r²SCAN+D4 predicts that CdLaLuSiO6 (R3) has a heat of formation of -3.0 eV per atom.
HSE gives Ga8N5P3 (P3m1) a heat of formation of -0.3 eV per atom.
SevenNet-l3i5 (machine-learned potential) predicts that cesium rubidium gold phosphide (Cs3RbAu2P2) (Pm) has a heat of formation of -0.5 eV per atom.
r²SCAN+SOC predicts that Rb2PoCl6 (Fm-3m) has a heat of formation of -1.5 eV per atom.
WC gives RbLiTeI6 (P312) a heat of formation of -0.9 eV per atom.
DFT-LDA predicts that MgHg3S2Te2 (R3m) has a heat of formation of -0.3 eV per atom.
r²SCAN+D3(BJ)-ATM+SOC predicts that K2SCl4IBr (I4) has a heat of formation of -1.1 eV per atom.
GGA-PBEsol gives titanium niobium germanide (TiNbGe) (I4/mmm) a heat of formation of -0.6 eV per atom.
WC predicts that sodium aluminum fluoride (Na2AlF5) (P4/mmm) has a heat of formation of -3.1 eV per atom.
AM05 predicts that Ga2AlP2Sb (I-4m2) (remark: doubtful: it includes the strain energy of another functional's geometry) has a heat of formation of -0.3 eV per atom.
HSE gives Co7Ge (Fm-3m) a heat of formation of -0.2 eV per atom.
PET-MAD-S 1.6+D3(BJ) (machine-learned potential) gives Cs3Sc2AlSb3H3 (R3) a heat of formation of -0.6 eV per atom.
GGA-PBEsol predicts that Cs2AuP (Cmcm) has a heat of formation of -0.5 eV per atom.
GGA-PBEsol gives CaLaPdAu (F-43m) a heat of formation of -0.7 eV per atom.
r²SCAN predicts that Sn5S4Te (R-3m) has a heat of formation of -0.4 eV per atom.
r²SCAN gives AuCu2In (P4/mmm) a heat of formation of -0.1 eV per atom.
DFT-LDA gives In5P3As2 (Imm2) a heat of formation of -0.2 eV per atom.
r²SCAN predicts that lithium radium tin selenide (Li2RaSnSe4) (I-42m) has a heat of formation of -1.3 eV per atom.
GGA-PBEsol gives La2BCl (R-3m) a heat of formation of -0.8 eV per atom.
PET-OMat-S (machine-learned potential) predicts that the Ag-Pt-Cu-Al compound Ag2PtCuAl2 (C2) has a heat of formation of -0.3 eV per atom.
RPA@r²SCAN predicts that the V-In compound V2In (I4/mmm) has a heat of formation of 0.0 eV per atom.
PBEsol+D3 gives Cs2AgAuCd2Se4 (C2/m) (remark: doubtful: it includes the strain energy of another functional's geometry) a heat of formation of -0.7 eV per atom.
rVV10 predicts that Si3GeS4 (Cm) has a heat of formation of -0.5 eV per atom.
vdW-DF-cx gives Cd2N2SeS5 (P1) (remark: doubtful: it includes the strain energy of another functional's geometry) a heat of formation of 0.0 eV per atom.
DFT-LDA gives the Ti-Pd compound Ti2Pd3 (C2/m) (remark: doubtful: it includes the strain energy of another functional's geometry) a heat of formation of -0.6 eV per atom.
r²SCAN predicts that CdAlNO (Pmc21) has a heat of formation of -1.5 eV per atom.
HSE predicts that Ga2B4N3P3 (C222) (remark: doubtful: it includes the strain energy of another functional's geometry) has a heat of formation of -0.3 eV per atom.
Measurements on Sb2S3 (phase not stated) find a formation enthalpy of -33.9 kcal/mol (lilac form; from rhombic S). MACE-MPA-0 (machine-learned potential) gives Sb2S3 (P21/m) (remark: doubtful: it relaxed to a cell whose proportions differ from the given one's by over 8%) a heat of formation of -0.2 eV per atom.
RPA@PBEsol gives eta-Ti3N2 (remark: doubtful: it includes the strain energy of another functional's geometry) a heat of formation of -1.5 eV per atom.
GGA-PBEsol predicts that titanium oxide (Ti6O) (P-31m) has a heat of formation of -0.9 eV per atom.
vdW-DF-cx predicts that the Ni-Au-In compound NiAu3In8 (Pm-3m) has a heat of formation of -0.1 eV per atom.
DFT-LDA predicts that Al2B2SbAs3 (Cm) (remark: doubtful: it includes the strain energy of another functional's geometry) has a heat of formation of 0.1 eV per atom.